## orthorhombic Al2GaNP2 (Imm2), under an applied pressure of 4.5 GPa
HSE06 results
calculated bandgap energy: 1.34 eV

## tetragonal InAgSe2
SOGGA results
calculated bandgap energy: 0.00 eV
observed: band gap = 1.24 eV (chalcopyrite, 300 K)